Within r²SCAN-D4//ωB97X-D3(BJ), the gas-phase dissociative electron attachment e⁻ + CoFCl → CoF + Cl⁻ (remark: not checked against measurements; a ground state's spin is unsure) is found to have a 0 K thermochemical threshold energy of 0.76 eV.

Within HSE06 on r²SCAN+rVV10 geometries, a 5-layer stack of WSe2 in AbA CaC BcB CaC AbA stacking (sites lettered from the bottom, anions in capitals) (remark: not checked against measurements) is found to have a theoretical band gap Eg of 1.6 eV.

gas-phase negative ion formation via e⁻ + CrS3 → CrS2⁻ + S was studied in PBE0-D3(BJ)//ωB97X-D3(BJ) (remark: not checked against measurements), where its 0 K thermochemical threshold energy equals -0.30 eV.

Within scalar-relativistic r²SCAN, an isolated pair of neutral Sc and Ga atoms (lowest electronic state found, spin-unrestricted) is found to have an expectation value of the S² operator with the atoms 0.5 Å apart of 2.01, an expectation value of the S² operator with the atoms 0.6 Å apart of 6.02, an expectation value of the S² operator with the atoms 0.7 Å apart of 6.02, an expectation value of the S² operator with the atoms 0.8 Å apart of 6.02, an expectation value of the S² operator with the atoms 0.9 Å apart of 6.02 and an expectation value of the S² operator with the atoms 1 Å apart of 6.02.